{"formula": "SnZrPb2O6", "sg": "#123", "xc": "DFT-PBE", "remark": "doubtful", "hole effective mass (harmonic mean over directions) [m_0]": 0.512}
{"formula": "yttrium scandate", "sg": "#161", "case": "on the lattice of YLuO3", "xc": "DFT-HSE06", "computed lowest direct bandgap [eV]": 6.090}
{"formula": "nitinol", "sg": "#187", "case": "at 7.5 GPa", "xc": "MS2", "DOS within ~0.2 eV of EF [states/eV per atom]": 1.280, "avg. Fermi velocity vF [10⁵ m/s]": 2.402}
{"formula": "titanium disulfide", "sg": "#194", "case": "-1.5% uniaxial strain along [0001], other dimensions held", "xc": "DFT (LDA)", "remark": "without LO-TO splitting", "ω_max(Γ) [1/cm]": 405}
{"formula": "TiWO4", "sg": "#65", "case": "-3% uniaxial strain along [100], other dimensions held", "xc": "PET-OMAD-S (machine-learned potential)", "strain energy Es [meV atom⁻¹]": 18.68, "axial stress under uniaxial loading (tensile positive) [GPa]": -19.53}
{"formula": "SnSi2CGe2", "sg": "#156", "case": "at 10 GPa", "xc": "DFT-PBEsol", "V/N [Å^3/atom]": 17.4}
{"formula": "B5N2P3", "sg": "#44", "xc": "DFT-PBE", "longest center-to-vertex distance in the B coordination polyhedron [Å]": 1.945}
{"formula": "MoW3O12", "sg": "#99", "case": "+0.75% biaxial strain in the (001) plane", "xc": "PET-MAD-S 1.6 (machine-learned potential)", "V/N [Å^3/atom]": 14.1}